DFT results

Within LDA, a (110)-oriented surface of tetragonal Ag₅Al₂ (space group I4/mmm, no. 139) (6.5 Å film) is found to have a vacuum work function of 4.43 eV.
Within HSE03, a (010)-oriented surface of monoclinic FePd₂Ni₆ (space group C2/m, no. 12) (3.6 Å film) (remark: doubtful) is found to have a vacuum work function of 4.49 eV.